| formula | system | theory | remark | result |
|---|---|---|---|---|
| hydroxylated monoclinic HfO2(-111), with 2.3 terminal OH and 2.3 bridging OH per nm² | Ru atom (in C5H5Ru; bonded to 5 C, and to 3 O and Hf of the surface) of the adsorbed product of the step O-H* + RuCp2 → O-Ru(C5H5)* + CpH, coverage 0.76 per nm² | HSE06 ΔSCF on r2SCAN+rVV10 geometries | its lab check passed, but had no case like this; its calibration, in a metal, may not carry over; the product may have lower forms; less sure for a transition metal in a compound | Ru 3d5/2 binding energy (referenced to the vacuum level of the adsorbate-free surface, calibrated to one measured line) 286.04 eV |
| a 5-atom Al cluster on Ta(110) | unreacted with the surface | PBEsol | the same calculation in r2SCAN+rVV10 missed its lab check | energy of the heaped or upright form less the flat-lying form 0.48 eV |
| Os (hcp) bicrystal with a (20-25) symmetric tilt boundary, rotation axis [1-210] | - | PBEsol | not checked against measurements; a lower structure may exist; the cut leaves faces that lie above the crystal's plain ones; may depend on the cell's size | W_sep 6.60 J/m² |
| β-Ga2O3 film (C2/m phase, (001) orientation, free-standing, 6 cation layers) | indexed on a 12.2 × 3.0 × 5.8 Å cell, 2×1 cell, with 2 HF taken up on each face per 37 Å² cell | r2SCAN+rVV10 | the same calculation in HSE06 missed its lab check; sensitive to the arrangement of H; the k-mesh can miss a band edge | bulk-referenced ionization potential (average of the two surfaces) 8.55 eV |
| surface reaction CH2CH(CH2)O(ads) + O(ads) → CH2CH(CH)O(ads) + OH(ads) on Mo(321) | - | harmonic transition-state theory on r2SCAN+rVV10//rev-vdW-DF2 | the same calculation in rev-vdW-DF2 missed its lab check on barriers | log10 of the forward rate constant in s⁻¹ at 200 °C, per site at unit coverages -6.2; log10 of the forward rate constant in s⁻¹ at 300 °C, per site at unit coverages -2.9; log10 of the forward rate constant in s⁻¹ at 400 °C, per site at unit coverages -0.5; log10 of the reverse reaction rate per site in s⁻¹ at unit coverages and 300 °C 2.5 |
| gas-phase dissociative electron attachment e⁻ + GeH2Me → GeHMe⁻ + H | - | CCSD(T)//ωB97X-D3(BJ) | not checked against measurements | thermochemical threshold Eth(0 K) 1.61 eV |
| H-free a-SiO_xC_y with 9 at.% C (cell composition Si42C10O64) | one Ne atom, at one cell's lowest site, centred 3 Å from the nearest atom of the undisturbed glass, closest contact Ne to O 3.01 Å | PBE0-D3(BJ) on r2SCAN+rVV10 geometries | not checked against measurements; the glass is a bond-switching model | energy of solution from the gas phase (negative if energetically favourable) -0.08 eV |
| gas-phase reaction Sc(acac)3 → Sc(acac)2(CH3) + CH3C(O)CHCO | acac: acetylacetonate | rev-vdW-DF2//ωB97M-V | the same calculation in ωB97M-V missed its lab check on main-group barriers; the saddle lies below the separated products; a bond opens before this saddle, over an unknown barrier | ΔH‡_298 (single step) 287.3 kJ/mol |